Simulation summary

[PBE+D3(BJ)] hexagonal gallium telluride, isolated sheet, 3 layers: average nearest-neighbor distance = 2.561 Å, vertical distance between the top and bottom atoms = 21.75 Å, average spacing between neighboring layers = 8.368 Å
[DFT (PBE)] GeSi6 (Cm), C substituting for Ge (site 2 of 2), 1 in 6 (remark: doubtful: it relaxed to a cell whose proportions differ from the given one's by over 8%): ΔE_sub = 1.07 eV
[rev-vdW-DF2] Sn₂SiGe₃ (P3m1), gallium at the tin position (next to 3 Ge and 1 Si), 1 in 8 (remark: doubtful: it includes the strain energy of another functional's geometry): ΔE_sub = -0.21 eV
[PBE+D3(BJ)] P-gold(I) bromide, isolated sheet, 2 layers: me* = 0.76 m_e
[DFT (PBE)] In₃NAs₂ (100) (Imm2), 6.0 Å film: IP = 4.96 eV
[DFT (PBE)] HfO₂ (hafnia), slab model of the (001) surface, about 8 Å thick, with V for the outermost Hf: maximum spin magnetic moment on a single atom = 0.920 Bohr magnetons
[PBE+D3(BJ)] BiSbS₂I₂ (Pmc2₁): calculated largest gap near EF = 1.588 eV, calculated E_LUMO − E_HOMO = 1.588 eV
[HSE06@PBE] alpha-cristobalite GeO2 (P41212), (001) surface, 10.8 Å film: calculated VBM–CBM gap = 4.06 eV [measured: bulk GeO2 (rutile, P42/mnm): band gap = 4.68 eV]
[DFT (r2SCAN)] MgAlB4 (Immm): electronic DOS in a window of about ±0.2 eV centered on the Fermi energy = 0.120 states/eV per atom
[PET-OMAD-S (machine-learned potential)] TaMo₂SbN₂ (110) (P4mm), 4.4 Å film: surface energy γ = 1.09 J m-2
[PET-MAD-S 1.6 (machine-learned potential)] Ga₂Al₃P₅ (Cm), silicon at the gallium position, 1 in 6: ΔE_sub = 0.70 eV
[DFT (PBEsol)] orthorhombic magnesium silicon nitride (100) (Pna2₁), 10.6 Å film: surface energy γ = 2.04 J m-2
[DFT (PBEsol)] NaCrS₂ (sodium chromium disulfide) (P-3m1), (11-20)-oriented surface, 7.0 Å film: maximum spin magnetic moment on a single atom = 2.737 Bohr magnetons
[HSE06@PBE] Ge₂SeTe (Cm), neutral antisite tellurium on the selenium sublattice (site 2 of 3), 36-atom cell (remark: doubtful: the step to a band edge, which was taken from another method's bands, may not hold here): calculated largest gap near EF = 0.684 eV, calculated E_LUMO − E_HOMO = 0.684 eV
[DFT (r2SCAN)] Cu₂Cd Laves phase (P6₃/mmc): electronic DOS in a window of about ±0.4 eV centered on the Fermi energy = 0.340 states/eV per atom
[PET-MAD-S 1.6+D3(BJ) (machine-learned potential)] Sb3AsP4 (P1) (remark: doubtful: it relaxed to a cell whose proportions differ from the given one's by over 8%): G_Hill = 16.07 GPa, E_VRH = 40.33 GPa, highest zone-center phonon frequency of the computed cell = 327.3 1/cm, energy of mixing ΔE_mix (reference states: AsP and SbP, both in space group Cmc21) = 5.860 meV/atom, Poisson's ratio (Voigt–Reuss–Hill average) = 0.255
[DFT (PBEsol)] MgGeN₂ (magnesium germanium nitride) (R-3m): unit-cell parameter a = 2.964 Å, lattice constant c = 14.92 Å, ρ = 5.482 g/cm^3, average nearest-neighbor distance = 2.079 Å, minimum nearest-neighbour distance = 2.040 Å [measured: MgGeN2 (Pna21): density = 4.41 g/cm³ (X-ray density, X-ray powder diffraction)]
[DFT (PBEsol)] K5Cl3Br2 (R-3m), Sr substituting for K (site 3 of 3), 6.67% Sr (remark: doubtful: the moment doesn't fit the electron count, so bands are partly filled on this k-mesh): net spin magnetic moment per cell = 0.555 Bohr magnetons, maximum spin magnetic moment on a single atom = 0.009 Bohr magnetons
[DFT (PBE)] ScAu3 (P63/mmc), neutral Sc interstitial, 24-atom cell: max. displacement of host atoms = 3.805 Å
[DFT (PBEsol)] ZrTiN₂ (11-20) (P-6m2), 4.6 Å film: electronic DOS in a window of about ±0.2 eV centered on the Fermi energy = 0.731 states/eV per atom
[MACE-MPA-0 (machine-learned potential)] ferroelectric LiTaO3 (R3c): bulk modulus B = 118 GPa [measured: bulk modulus = 124.6 GPa (single crystal, 298 K, constant E, Reuss value from measured single-crystal elastic constants)]
[DFT-LDA] Bi4SeTe5 (P2/m), sheet, 2 layers: electron affinity (EA) = 4.84 eV
[DFT (PBEsol)] Ge₃Si (P-4m2), gallium at the silicon position, 1 in 16 (remark: doubtful): ΔE_sub = 0.05 eV
[DFT (PBEsol)] 2H-AgInO2 (P63/mmc): unit-cell parameter a = 3.285 Å, lattice constant c = 12.54 Å, ρ = 7.214 g/cm^3, average nearest-neighbor distance = 2.090 Å, average bond length from In to its 6 closest atoms = 2.181 Å